## Ta5B2As (I4/mcm, No. 140)
DFT-r2SCAN results
average QTAIM atomic volume of Ta: 14.4 Å^3
average QTAIM atomic volume of B: 11.0 Å^3
average QTAIM atomic volume of As: 18.3 Å^3

## Cs2NaLuI6 (Fm-3m, No. 225)
r²SCAN+rVV10 results
average QTAIM atomic volume of Cs: 43.7 Å^3
average QTAIM atomic volume of Na: 9.4 Å^3
average QTAIM atomic volume of Lu: 14.9 Å^3
average QTAIM atomic volume of I: 53.4 Å^3

## La3Al2VO9 (C2/m, No. 12)
r²SCAN+U results
average QTAIM atomic volume of La: 17.1 Å^3
average QTAIM atomic volume of Al: 3.0 Å^3
average QTAIM atomic volume of V: 7.2 Å^3
average QTAIM atomic volume of O: 11.6 Å^3

## Cs2Cu3TiF12 (P2_1/c, No. 14)
r²SCAN+U results
average QTAIM atomic volume of Cs: 37.1 Å^3
average QTAIM atomic volume of Cu: 9.2 Å^3
average QTAIM atomic volume of Ti: 6.4 Å^3
average QTAIM atomic volume of F: 14.6 Å^3